formula	space group	system	theory	remark	result
WSSe	P3m1	under biaxial strain of +0.75% in the (0001) plane	HSE06+D3	-	lattice constant a 3.228 Å; cell length c 19.27 Å; mass per unit volume 8.445 g/cm^3; average nearest-neighbor distance 2.452 Å; distance from sulfur to the closest atom in its first coordination shell 2.403 Å; maximum first-shell S–neighbour separation r_max 2.410 Å
TaV2MoO6	R3	+1.6% biaxial strain in the (0001) plane	PET-OMat-S (machine-learned potential)	doubtful: it relaxed to a cell whose proportions differ from the given one's by over 8%	energy difference ΔE with respect to the unstrained lattice 4.504 meV atom⁻¹; average in-plane stress (σ_xx + σ_yy)/2 (tensile > 0) 3.781 GPa
germanium(II) bromide (GeBr2)	P-3m1	-	r²SCAN+rVV10	-	Hill shear modulus 10.48 GPa; modulus of elasticity (Hill average) 26.66 GPa; elastic constant C11 47.85 GPa; elastic constant C12 13.98 GPa; elastic constant C13 10.03 GPa
FeIr3Ga4	Im-3m	-	PET-OMat-S (machine-learned potential)	-	bulk elastic modulus 207 GPa
GaYF6	Fm-3m	-	revPBE0	-	mean atomic volume 17 A^3/atom
ordered LaCo2Si0.5Ge0.5N	Amm2	spin polarization neglected	r2SCAN	-	average DOS within approximately ±0.4 eV of the Fermi level 0.831 states/eV per atom; total energy with respect to the ferromagnetically initialised solution 106.9 meV per Co atom
Ga4MgCa	P6/mmm	-	PET-OMAD-S (machine-learned potential)	-	Hill shear modulus 25.63 GPa; modulus of elasticity (Hill average) 65.20 GPa; elastic constant C11 85.37 GPa; elastic constant C12 46.29 GPa; elastic constant C13 23.58 GPa; elastic constant C33 76.51 GPa
Ti5Te8	C2/m	-	PBEsol	-	average DOS within approximately ±0.4 eV of the Fermi level 0.728 states/eV per atom